DFT results

According to SCAN, ZnCoO2 (space group #156) (P3m1-ordered, unlike-pair fraction 33%) has a net moment of 0.8 μB per atom.
According to DFT-PBE, a 2D form of SnI2 has an electron affinity of 3.7 eV.
At the DFT-PBEsol level, spinel Ga2ZnO4 (uniaxial [111] strain of +3%) shows a lattice constant a of 8.388 Å, a density of 6.056 g/cm³, a mean distance to the nearest neighbour of 1.985 Å, a shortest distance from O to its first shell of neighbours of 1.976 Å, a longest distance from O to its first shell of neighbours of 2.011 Å and a mean transverse strain of -0.755 %. In experiments on unstrained Ga2ZnO4 (Fd-3m), the density is 6.1544 g/cm³. In experiments on unstrained Ga2ZnO4 (spinel, Fd-3m), a = 8.32 Å.
At the rVV10 level, Si5C4Ge (space group #156) shows a volume of 13 Å³ per atom.
At the DFT-PBEsol level, Ge3Si3N8 (space group R3) (+1% biaxial strain in the (10-10) plane) shows a calculated smallest direct gap of 2.964 eV.
According to revPBE, AsNbSe4 (space group #65) has a calculated band gap of 0.0 eV.
According to DFT-PBE, PtCo3Fe4 (space group #123) has a density of states within about 0.2 eV of the Fermi level of 0.716 states/eV per atom, a spin polarisation near the Fermi level of -57.19 % and a largest spin moment on one atom of 2.814 μB.
According to DFT-PBEsol, AlIn3P2As2 (space group #8) (+1% (001) biaxial strain) has a hole mass (harmonic mean over directions) of 0.107 m_e, an energy relative to the unstrained cell of 1.644 meV/atom and a mean in-plane stress, positive in tension of 1.044 GPa.